(001)-oriented polar orthorhombic Hf0.5Zr0.5O2 (space group Pca2_1) between short-circuited (110)-oriented molybdenum electrodes, 8 cation planes thick, ordered alloy, bcc Mo strained to fit the film, abrupt single-domain model, polarization counted from cubic fluorite, with 1/2 O added and 1/2 H added for each outermost cation at its top interface, polarized away from the top interface
functional: r2SCAN+rVV10
remark: not checked against measurements
Φn(top interface) − Φn(stoichiometric top interface): 0.19 eV

(111)-oriented polar orthorhombic Hf0.5Zr0.5O2 (space group Pca2_1) between short-circuited (0001)-oriented ruthenium electrodes, abrupt monodomain MFM stack, ordered alloy of 6 cation layers, hcp Ru strained to the ferroelectric, 1/2 additional H per terminal cation at the top electrode, P taken relative to cubic fluorite and pointing away from that electrode
functional: LDA on r2SCAN+rVV10 geometries
remark: not checked against measurements
Φn(top interface) − Φn(stoichiometric top interface): 0.03 eV